DFT results

When the exchange reaction In(CH3)3(g) + Zn(C2H5)2(g) → In(C2H5)(CH3)2(g) + Zn(C2H5)(CH3)(g) is calculated with ωB97X-D3(BJ), the reaction entropy at 298 K and 1 bar is 4.1 J/(mol K) and the zero-point contribution to the reaction enthalpy is 0.0 kJ/mol.

When the gas-phase reaction Hf(CH3O)3Cp + Si(O)(OSiH3)2 → Hf(OSi(OSiH3)2(cyclo[CHCHCHCHCH]))(CH3O)3 (second reactant: a molecular model of a silanone, which is an Si=O; surface modeled: silica) is calculated with ωB97X-D3(BJ), the reaction entropy at 298 K and 1 bar is -198.3 J/(mol K) and the zero-point contribution to the reaction enthalpy is 4.6 kJ/mol.

We ran ωB97X-D3(BJ) on the gas-phase oxidative addition Rh(C2H4)2(acac) + HCl → RhH(C2H4)2(acac)Cl (acac: acetylacetonate) and found that its reaction entropy at 298 K and 1 bar is -135.9 J/(mol K) and its zero-point contribution to the reaction enthalpy is 8.1 kJ/mol.

We ran ωB97X-D3(BJ) on the abstraction Ga(CH3)3(g) + Cl(g) → Ga(CH2)(CH3)2(g) + HCl(g) and found that its reaction entropy at 298 K and 1 bar is 28.8 J/(mol K) and its zero-point contribution to the reaction enthalpy is -15.2 kJ/mol.

We ran ωB97X-D3(BJ) on the gas-phase reaction RuO4 + Si(OOH)(OSiH3)3 → RuO3(OOSi(OSiH3)3)(OH) (second reactant: a molecular model of a hydroperoxide; surface modeled: silica) (remark: a species has a lower, rearranged form) and found that its reaction entropy at 298 K and 1 bar is -188.6 J/(mol K) and its zero-point contribution to the reaction enthalpy is 5.8 kJ/mol.

We ran ωB97X-D3(BJ) on the gas-phase silylation Pt(CH2CHCH2)2 + SiH4 → Pt(CH2CHCH2)(SiH3) + CH3CHCH2 and found that its reaction entropy at 298 K and 1 bar is 75.2 J/(mol K) and its zero-point contribution to the reaction enthalpy is 3.8 kJ/mol.

When the exchange reaction TaBr5(g) + SiH2Cl2(g) → TaBr4Cl(g) + SiH2BrCl(g) is calculated with ωB97X-D3(BJ), the reaction entropy at 298 K and 1 bar is 13.9 J/(mol K) and the zero-point contribution to the reaction enthalpy is 0.0 kJ/mol.

We ran ωB97X-D3(BJ) on the gas-phase ligand exchange IrF6 + SiCl4 → IrClF5 + SiCl3F and found that its reaction entropy at 298 K and 1 bar is 27.2 J/(mol K) and its zero-point contribution to the reaction enthalpy is -0.1 kJ/mol.

When the gas-phase reaction MoF6 + Si(NH2)(OSiH3)3 → Mo(NHSi(OSiH3)3)F5 + HF (second reactant: a molecular model of an amino group on oxide; surface modeled: silicon oxynitride) is calculated with ωB97X-D3(BJ), the reaction entropy at 298 K and 1 bar is -34.9 J/(mol K) and the zero-point contribution to the reaction enthalpy is -4.7 kJ/mol.

We ran ωB97X-D3(BJ) on the gas-phase reaction Hf(N(CH3)2)3Cp + Si(NH2)4 → Hf(NHSi(NH2)3)(N(CH3)2)3 + CpH (second reactant: a molecular model of an amino group; surface modeled: silicon nitride) (remark: the new group bends back onto the metal, which a surface may not allow) and found that its reaction entropy at 298 K and 1 bar is 21.8 J/(mol K) and its zero-point contribution to the reaction enthalpy is -6.4 kJ/mol.

We ran ωB97X-D3(BJ) on the exchange reaction NbCl5(g) + Si2H6(g) → NbHCl4(g) + SiH3SiH2Cl(g) and found that its reaction entropy at 298 K and 1 bar is 29.7 J/(mol K) and its zero-point contribution to the reaction enthalpy is 2.4 kJ/mol.

We ran ωB97X-D3(BJ) on the gas-phase reaction CH3CH2SH + SiH(OSiH3)3 → H2 + Si(OSiH3)3(SCH2CH3) (second reactant: a molecular model of a hydride; surface modeled: silica) and found that its reaction entropy at 298 K and 1 bar is -60.2 J/(mol K) and its zero-point contribution to the reaction enthalpy is -13.5 kJ/mol.